Experiment gives unstrained C (diamond, Fd-3m) a smallest direct gap of 7.12 eV (onset of direct absorption, natural diamond, optical absorption). cubic diamond (C) (shear strain of +1.12% between the [001] and [110] directions) was studied in DFT-HSE06, where its calculated Eg (direct) equals 6.851 eV, its E_strain equals 1.327 meV atom⁻¹ and its tangential stress equals 6.811 GPa.

Within DFT-PBEsol, Sc2SbAsO6 in R3m ((10-10) in-plane biaxial strain of -1.6%) is found to have an atomic volume of 14 Å³ per atom.

Within GFN1-xTB (tight binding), ordered AlP0.5As0.5 in P3m1 ((0001) in-plane biaxial strain of -2.4%) (remark: without LO-TO splitting) is found to have a highest-frequency Γ mode without LO–TO splitting of 416 cm-1.

WSe3 in Im-3 ((001) in-plane biaxial strain of -3%) was studied in DFT-HSE06, where its calculated E_gap equals 0.0 eV.